Computed values

RuIr (space group P4/mmm), (110) surface, 11.4 Å film by DFT-PBEsol → DOS near E<sub>F</sub> (about ±0.2 eV) 1.183 states/eV per atom
B2 RuTi (space group Pm-3m), (110)-oriented surface, slab thickness = 6.5 Å by DFT (r2SCAN) → DOS near E<sub>F</sub> (about ±0.2 eV) 0.660 states/eV per atom
rock-salt YAs (space group Fm-3m), (001) surface, 14.6 Å film by DFT-PBEsol → DOS near E<sub>F</sub> (about ±0.2 eV) 0.106 states/eV per atom
ordered Hf<sub>0.25</sub>Zr<sub>0.75</sub> (space group P-6m2) by DFT (r2SCAN) → DOS near E<sub>F</sub> (about ±0.2 eV) 0.801 states/eV per atom, avg. Fermi velocity v<sub>F</sub> 3.522 10⁵ m/s
Mg<sub>5</sub>Au (space group R32), (10-10)-oriented surface, slab thickness = 6.2 Å by DFT (LDA) (remark: doubtful) → DOS near E<sub>F</sub> (about ±0.2 eV) 0.357 states/eV per atom
ordered W<sub>0.5</sub>Mo<sub>0.5</sub>Ge<sub>0.5</sub>Si<sub>1.5</sub> (space group Amm2), (010)-oriented surface, slab thickness = 6.8 Å by WC → DOS near E<sub>F</sub> (about ±0.2 eV) 0.680 states/eV per atom
TiNi<sub>2</sub>Al<sub>3</sub> (space group P-3m1), (10-10)-oriented surface, slab thickness = 4.8 Å by r2SCAN+rVV10 → DOS near E<sub>F</sub> (about ±0.2 eV) 0.835 states/eV per atom
MnCo3 (space group P4/mmm), (110) surface, 3.9 Å film by WC → DOS near E<sub>F</sub> (about ±0.2 eV) 0.878 states/eV per atom, spin polarization around the Fermi energy -36.60 %, maximum atom-resolved spin moment 3.342 Bohr magnetons